According to LDA, In replacing Ru in orthorhombic RuB2 (1 in 8) has a near-Fermi-level density of states (DOS, window half-width ≈ 0.4 eV) of 0.305 states/eV per atom.

According to HSE06, the (100) surface of SrCu3Ge2 (C2/m) (21.3 Å film) has a calculated energy band gap of 0.00 eV.

At the TM level, In replacing Zn (next to 2 Cu, 4 Ir and 6 Zn) in tetragonal Ir-Cu-Zn compound Ir2CuZn5 (I4/mmm, no. 139) (1 in 20) shows a near-Fermi-level density of states (DOS, window half-width ≈ 0.4 eV) of 0.370 states/eV per atom.

At the r2SCAN level, the hexagonal Cr-Ir compound CrIr5(10-10) surface (P-62m, no. 189) (16.2 Å film) (remark: doubtful: the cells may be in different spin or electronic states, so their differences needn't come from the stated change) shows a near-Fermi-level density of states (DOS, window half-width ≈ 0.2 eV) of 1.061 states/eV per atom.

According to HSE06, a neutral O monovacancy (4-fold site) in monoclinic Ba2LaZrO6 (barium lanthanum zirconium oxide) (C2/m, no. 12) (30-atom cell, from the pure elements) (remark: doubtful: it includes the strain energy of another functional's geometry) has a formation enthalpy of -2.14 eV.

At the r2SCAN level, orthorhombic Ga5Al2As7 (gallium aluminum arsenide) (Imm2, no. 44) shows a calculated largest E_g near the Fermi energy of 1.340 eV and a calculated occupied-unoccupied gap of 1.340 eV.

At the PBEsol level, orthorhombic Ta-Mo-Ru-Co compound TaMoRuCo5 (Amm2, no. 38) shows a calculated energy band gap of 0.00 eV.

At the SOGGA level, orthorhombic ordered Ba0.125Sr0.125Ca0.75Se (Imm2, no. 44) shows an electron effective mass of 0.38 m_0.

At the r2SCAN level, the trigonal Ru-Ir-Pd compound RuIrPd(11-20) surface (P3m1, no. 156) (6.8 Å film) shows a surface energy σ of 2.69 J/m².

According to PBEsol, vanadium replacing Mo in monoclinic SrMoO4 (strontium molybdenum oxide) (P21/c, no. 14) (1 in 4) has a substitution energy of 1.06 eV.

At the MACE-MPA-0 (machine-learned potential) level, a neutral Sn monovacancy (next to 4 Si) in trigonal ordered Si0.5Ge0.25Sn0.25 (P3m1, no. 156) (36-atom cell, from the pure elements) shows a formation enthalpy of 1.90 eV.

At the SCAN+rVV10 level, Fe replacing Al (site 2 of 2) in D022 NbAl3 (1 in 27) (remark: doubtful: it includes the strain energy of another functional's geometry) shows a substitution energy of 0.89 eV.

At the PBEsol level, Mg replacing Al (next to 8 Al and 4 Rh) in hexagonal Rh-Al compound Rh2Al5 (P63/mmc, no. 194) (1 in 20) shows a near-Fermi-level density of states (DOS, window half-width ≈ 0.4 eV) of 0.250 states/eV per atom.

At the r2SCAN level, a neutral Pd-on-Si antisite in Pd8Si2P (P-1) (33-atom cell) shows a mean outward displacement of first-shell atoms from the defect site of 0.133 Å and a maximum displacement of a host atom from its unrelaxed position of 0.372 Å.

According to vdW-DF-C09, monoclinic ordered Li4Zn0.5Cd0.5N2 (P2/m, no. 10) (remark: doubtful: it includes the strain energy of another functional's geometry) has a mixing energy relative to Li4ZnN2 and Li4CdN2 in the R-3m structure of 7.799 meV per atom.

At the HSE06 level, the tetragonal Zr-Mo compound ZrMo4(100) surface (I4/m, no. 87) (3.6 Å film) (remark: doubtful: it includes the strain energy of another functional's geometry) shows a surface energy σ of 2.82 J/m².